Formula; System; Method; Remark; Lu segregation energy from the middle of the slab, negative values favourable [eV per Lu]
free-standing wz-AlN(0001) (bulk space group P6_3mc, thickness of 7 cation layers); 2×2 cell, 3 pairs of OH⁻ (+ face) and H⁺ (− face), 1 Al → Lu per 33 Å² cell, dopants in the outermost cation plane at the + face; r²SCAN+rVV10; "this method missed its lab check; includes a lasting rearrangement of the host"; -3.076